We ran HSE06 on orthorhombic K3AsSe2S2 in Pnma, No. 62 and found that its calculated energy gap is 2.70 eV.